Simulation summary

formula & symmetry & case & functional & remark & surface energy σ [J/m2] \\
\hline
I3 Se1(100) surface & C2/m & - & r2SCAN+rVV10 & - & 0.1 \\
Ba1 O3 Sr2(10-13) surface & P-3m1 & - & r²SCAN & - & 0.7 \\
Cd1 Mn1 Te2(01-18) surface & R3m & - & r2SCAN+rVV10 & - & 0.4 \\
Mg1 O8 Ti4(100) surface & F-43m & - & r²SCAN & - & 0.8 \\
Ca2 O8 Ti3(31-1) surface & C2/m & - & r²SCAN & - & 0.7 \\
Mg2 N8 Si5(111) surface & Cc & - & r²SCAN & may be polar & 2.3 \\
B2 FeCo(110) surface & Pm-3m & - & r²SCAN & - & 2.7 \\
Mo1 Tc2 V8(310) surface & C2/m & - & r²SCAN & - & 3.1 \\
hexagonal LiZnSb & P63mc & (10-10) surface & r²SCAN & perhaps lowered by a distortion & 0.5 \\
Co1 Fe5(001) surface & Cmmm & - & r²SCAN & - & 2.6 \\
Ba3(PSe4)(PO4) & P-1 & (010) surface & r²SCAN & - & 0.3 \\
Al3 Ca2 Si1(21-31) surface & R-3m & - & r²SCAN & - & 1.0 \\
Nd2Al3Si & Pmm2 & (102) surface & r²SCAN & - & 1.2 \\
MgCrO4 & Cmcm & (010) surface, no spin & r²SCAN & - & 0.7 \\
SrEr2S4 & Pnma & (001) surface & r²SCAN & - & 0.7 \\
MnPt & P4/mmm & (102) surface & r²SCAN & - & 2.1 \\
cubic perovskite BaNbO$_3$(100) surface & Pm-3m & - & r²SCAN & - & 1.3 \\
CuPN2 & I-42d & (101) surface & r²SCAN & may be polar & 1.8 \\
Au1 Ca1 P1(10-11) surface & P6$_3$/mmc & - & r²SCAN & - & 0.9 \\
Mn1 S4 Y2(130) surface & Cmc2$_1$ & - & r²SCAN & - & 0.6 \\
Cd1 Pd15 Th4(100) surface & P4/mmm & - & r²SCAN & - & 1.6 \\
Dy4 Hg1 S2(131) surface & Cmcm & - & r²SCAN & - & 1.1 \\
perovskite TbRhO$_3$(301) surface & - & - & r2SCAN+U & may be polar & 1.9 \\
indium(III) antimonide(331) surface & - & - & r²SCAN & - & 0.6 \\